Task: estimate the DFT-LDA result for a sheet of TiMn2S6 (remark: doubtful: the moment doesn't fit the electron count, so bands are partly filled on this k-mesh).
Answer: largest local magnetic moment (spin contribution) 3.151 μB